{"compound": "Zn₃TeSe₂", "space_group": "Cc", "method": "r2SCAN+rVV10", "computed band gap [eV]": 1.7}
{"compound": "LuMoO₄", "space_group": "P2/c", "method": "DFT-HSE06", "computed least direct gap [eV]": 1.82}
{"compound": "Nowotny–Juza LiMgAs(110) slab", "method": "r2SCAN+rVV10", "surface energy [J/m2]": 0.8}
{"compound": "TeOF₂", "space_group": "P2₁", "method": "G0W0 with spin-orbit coupling", "computed band gap [eV]": 6.7}
{"compound": "CZTSe (Cu₂ZnSnSe₄)", "space_group": "I4̄2m", "system": "(112) surface plane", "method": "r2SCAN+rVV10", "surface energy [J/m2]": 0.6}
{"compound": "Ag₃InF₆(100) slab", "space_group": "P2₁/c", "method": "DFT-r2SCAN", "surface energy [J/m2]": 0.4}
{"compound": "Y₄TiN₄", "space_group": "R3̄m", "method": "DFT-r2SCAN", "shear modulus [GPa]": 55, "Young's modulus [GPa]": 144}
{"compound": "Zr₅NiSb₃(101̄0) slab", "space_group": "P6₃/mcm", "system": "nonmagnetic calculation", "method": "DFT-r2SCAN", "work function [eV]": 4.1}
{"compound": "Cu₂GeTeS₂", "space_group": "Cc", "method": "r2SCAN+rVV10", "volume [Å³/atom]": 21}
{"compound": "HfPdSi", "space_group": "Pnma", "method": "DFT-r2SCAN", "density [g/cm³]": 10.81, "energy above competing phases [meV/atom]": -82, "cohesive energy [eV/atom]": 6.02, "states at Fermi level [per eV per atom]": 0.06}
{"compound": "14H-silicon carbide", "method": "DFT-HSE06", "complexity factor of the electrons in HSE06": 3.5, "electron mass in HSE06, in the lightest direction [mₑ]": 0.33, "least vertical distance from the electrons' band to the next, near its edge, in HSE06 [eV]": 0.10, "assured complexity factor of the electrons in HSE06": 3.5, "assured density-of-states mass of the electrons in HSE06 [mₑ]": 1.15, "least vertical distance from the electrons' band to the next, near its edge, in HSE06, up to 5 eV [eV]": 0.10}
{"compound": "Gd₅Pb₃", "space_group": "P6₃/mcm", "method": "r2SCAN+rVV10", "net moment [μB/atom]": 4.8}